| Crystal | Space group | System | Method | Remark | Result |
|---|---|---|---|---|---|
| Si2H4O2SSe | Pc, #7 | - | MS-PBEl | doubtful: it includes the strain energy of another functional's geometry | ΔHf -0.42 eV atom⁻¹ |
| RuMn2Al3 | P4/mmm | - | DFT (LDA) | - | electronic density of states near the Fermi level (within about 0.2 eV) 0.833 states/eV per atom; spin polarisation of the electronic states near the Fermi level -65.77 %; maximum atom-resolved spin moment 1.930 μ_B |
| MgCoZn4O6 | P3 | - | PBEsol+SOC | - | net spin moment 0.25 Bohr magnetons per atom |
| Ga2Al4P3Sb3 | P-4m2, #115 | -3.6% biaxial strain in (001), no Poisson relaxation | HSE12s | - | calculated direct band gap 1.065 eV; direction-averaged hole mass mh (harmonic mean) 0.231 m_0 |
| Zr2Pt6B | Fm-3m | - | OFR2 | - | electronic density of states near the Fermi level (within about 0.2 eV) 1.090 states/eV per atom |
| Zr4Pd4In2BiSb | I-4, #82 | biaxially strained by +1.5% in the (001) plane | DFT-PBEsol | - | calculated VBM–CBM gap 0.37 eV |
| CoRuNiSi6 | P3m1, #156 | - | DFT-HSE06 | doubtful: it includes the strain energy of another functional's geometry | ΔHf -0.37 eV atom⁻¹ |
| Zr4WMn5 | P4/mmm, #123 | in the Ti4WMn5 lattice | DFT-PBEsol | - | ⟨dNN⟩ 2.535 Å; mean bond length between the Zr site and its 8 nearest neighbours 2.567 Å |